| formula | symmetry | case | theory | remark | ionization energy [eV] |
|---|---|---|---|---|---|
| aluminium niobate(110) surface | C2/c, monoclinic | slab thickness = 8.6 Å | DFT-r2SCAN | - | 6.51 |
| ordered GaP0.5Sb0.5(11-20) surface | P3m1, trigonal | slab thickness = 10.2 Å | HSE12+SOC | - | 5.14 |
| RaAs2O6 | P-31m | (10-11) surface, 13.9 Å film | DFT-r2SCAN | - | 6.74 |
| La4SSe5 | Immm | (100) surface, 8.6 Å film | DFT-HSE06 | - | 5.63 |
| YCoSn(100) surface | Pnma, orthorhombic | slab thickness = 3.6 Å | DFT-HSE06 | - | 3.64 |
| fluorite-type radium difluoride(111) surface | - | slab thickness = 11.0 Å | DFT-HSE06 | - | 8.38 |
| Ba2Nb2O7(110) surface | C2/m, monoclinic | slab thickness = 12.4 Å | HISS+SOC | - | 7.77 |
| ZnTiO3 | P-1 | (001) surface, 10.0 Å film | DFT (LDA) | - | 7.71 |
| HfSHBr | - | atomically thin sheet | DFT-r2SCAN | doubtful | 6.93 |
| ordered Ba0.5Sr0.5Te(10-10) surface | R-3m, rhombohedral | slab thickness = 8.3 Å | DFT-r2SCAN | - | 4.06 |
| AlSiP3(001) surface | Pnma, orthorhombic | slab thickness = 9.1 Å | DFT-r2SCAN | - | 5.36 |
| cadmium(II) iodide | - | atomically thin sheet | r2SCAN+D4 | - | 6.70 |
| barium fluorotitanate(11-20) surface | R-3m, rhombohedral | slab thickness = 7.4 Å | DFT-PBEsol | - | 9.22 |
| MgCd2O3 | Cc | (010) surface, 10.4 Å film | r2SCAN+rVV10 | - | 5.79 |
| Zn4O3S(100) surface | I-42m, tetragonal | slab thickness = 7.2 Å | DFT-HSE06 | - | 5.12 |
| MgSbSe2Br(100) surface | C2/m, monoclinic | slab thickness = 13.0 Å | HISS+SOC | - | 6.09 |